formula & case & theory & remark & switching barrier [meV per formula unit] \\
\hline
Lu/Nb co-substituted Pca2₁ HfO₂ (Lu on 12.5% of cation sites, Nb on 12.5% of cation sites) & stress-free, one quasi-random Hf24Lu4Nb4O64 cell, uniform polarization reversal with the polar and spacer layers swapping roles & r2SCAN+rVV10 & not checked against measurements; another path to the same state is lower & 74.9 \\